DFT results

GGA-PBEsol run on Li4CuAgAu2O4 [Fmm2] finished: mean distance from Cu to its 2 nearest neighbours = 1.865 Å